Calculated properties

compound, space group, system, theory, remark, result
model 2 of the amorphous SiO2/amorphous InGaZnO4 heterostructure, -, O atom (bonded to 2 Ga at 1.93 to 1.99 Å and 2 Zn at 2.11 Å; 3.9 Å from the defect's centre; 3.9 Å into the amorphous InGaZnO4 from the interface) at N on O's site with added H (charge 0; 0.6 Å into the amorphous InGaZnO4 from the interface) in a stack, HSE06 ΔSCF, atoms' shifts narrowly missed their lab check; one small model of the interface, core-level O 1s binding-energy shift (relative to the same atom without the defect) -0.03 eV
pair of neutral Sb and Ir atoms in vacuum, -, "unrestricted formalism, lowest electronic state obtained", scalar-relativistic ωB97M-V, unlike r2SCAN's, net number of unpaired spins (0.6 Å apart) 2; net number of unpaired spins (2.2 Å apart) 2
initially clean NiAl(110) after adsorption of 1.1 S atoms per nm², -, "reaction 1/2 S2(g) → S(surface), 0.92 nm² surface cell", rev-vdW-DF2//r2SCAN+rVV10, r2SCAN+rVV10 missed its lab check, mean reaction energy (from zero up to this coverage) -2.46 eV
Al7BN8, Cm, "zinc-on-boron substitution, ordered phase of the alloy", HSE06, not checked against measurements, zero phonon line (electron capture at charge 0) 4.50 eV; relaxation energy (electron capture at charge 0) 0.65 eV; mean phonon energy (electron capture at charge 0) 77 meV; lower bound on the Huang Rhys factor (electron capture at charge 0) 8.5; classical barrier to nonradiative capture (electron capture at charge 0) 5.68 eV; emission peak if radiative (electron capture at charge 0) 3.85 eV
gas-phase dissociative electron attachment e⁻ + HfCl3(NEt2) → HfCl3⁻ + NEt2, -, -, PBE0-D3(BJ)//ωB97X-D3(BJ), not checked against measurements, thermochemical threshold energy at 0 K 2.91 eV
bare β-Si3N4(0001), -, "surface N atom (bonded to 2 Si, and to C of the adsorbate; 0.4 Å below the adsorbate-free surface's top heavy atom) beside intact adsorbed acetylacetone (enol), coverage 0.67 per nm²", PBEsol ΔSCF on r2SCAN+rVV10 geometries, "its lab check passed, but had no case like this; the surface is metastable, as it has a lower form; at best metastable, as a reacted form is lower", "core-level N 1s binding energy (from the vacuum level of the adsorbate-free surface, calibrated to one measured line) 403.52 eV; core-level N 1s binding-energy shift (relative to the substrate's own line) 0.71 eV"
CH3C(CH2)CH3 adsorbed on Si-terminated TaSi2(10-12), -, -, rev-vdW-DF2, this method missed its lab check, adsorption energy (negative if bound) -0.93 eV; formation energy (against CH4(g) and H2(g)) 2.36 eV
zinc-blende BP, F-43m, "zirconium-on-boron substitution, relaxed off-site Zr configuration, +1 charge state", r²SCAN, -, displacement of Zr from the lattice site 0.88 Å
isolated Cu adatom on Cu(111) with 0.25 ML of Ti substituted into the surface layer, -, -, transition-state theory on RPBE with r2SCAN+rVV10's prefactor, "not checked against measurements; the added element's arrangement is assumed; the prefactor is assumed, and may be tenfold off", rate per path of exchange with a surface atom (25 °C) 530 s⁻¹; rate per path of exchange with a surface atom (100 °C) 48000 s⁻¹; rate per path of exchange with a surface atom (250 °C) 8e+06 s⁻¹; rate per path of exchange with a surface atom (400 °C) 1.4e+08 s⁻¹
pair of neutral F and Ni atoms in vacuum, -, "zero of energy at infinitely separated atoms, lowest electronic state obtained", scalar-relativistic r2SCAN, not checked against measurements, interaction energy (1.5 Å apart) -3.613 eV
P2* → 2 P* on the Al-terminated (100) surface of RuAl, -, -, rev-vdW-DF2, not checked against measurements, reaction energy (each species adsorbed separately) -1.13 eV
Zn-decorated (10-13)[1-210] symmetric tilt grain boundary in hcp Ru, -, "substitutional at Ru site, 1.5 solute atoms/nm²", PBEsol + Landauer transport, the same calculation in r2SCAN missed its lab check on pure metals' clean boundaries; may not be converged, specific resistance added to the clean boundary's 0.079 fΩ m²; specific resistance 0.399 fΩ m²; mean electron reflection probability 41.2 %; Landauer conductance per area 1.031 ×10¹⁵ S/m²
SrTiO3 perovskite (2 Nb_Ti + 1 Sr vacancy per 4 f.u.), -, "most stable configuration found, fully relaxed, C2 symmetry, pseudocubic a ≤ b ≤ c", LDA, "the same calculation in r2SCAN+rVV10 missed its lab check; the cell is polar, so this may be a frozen ferroelectric's response; omits the quantum motion that keeps real SrTiO3 non-polar", soft-mode frequency along a 39 cm-1; soft-mode frequency along b 47 cm-1; soft-mode frequency along c 60 cm-1; soft-mode share of the ionic permittivity along a 0.47; soft-mode share of the ionic permittivity along b 0.39; soft-mode share of the ionic permittivity along c 0.15
InAs, -, "phosphorus-on-arsenic substitution, neutral, defect concentration 1 × 10²⁰ cm⁻³", HSE06 (partly with r2SCAN force constants) + T-matrix and Boltzmann transport, the same calculation in r2SCAN missed its lab check, mean phonon-defect scattering rate (0.5 THz) 0.0092 ns⁻¹; mean phonon-defect scattering rate (1 THz) 0.21 ns⁻¹; mean phonon-defect scattering rate (1.5 THz) 3.2 ns⁻¹; mean phonon-defect scattering rate (2 THz) 17 ns⁻¹
gaseous HfI2, -, name: hafnium diiodide, PBE0-D3(BJ)//ωB97X-D3(BJ), -, electronic energy of the triplet relative to the singlet 0.20 eV
MoOBr3(a) → MoOBr2(a) + Br(a) on the Si-terminated (110) face of Mo3Si, -, -, harmonic transition-state theory on rev-vdW-DF2, "this method missed its lab check on barriers; no saddle, as the path falls straight to the products", "log10 of the forward rate constant in s⁻¹ (200 °C) 12.7; log10 of the forward rate constant in s⁻¹ (300 °C) 12.8; log10 of the forward rate constant in s⁻¹ (400 °C) 12.8; log10 of the backward rate constant in s⁻¹ (300 °C, per site at unit coverages) 9.9"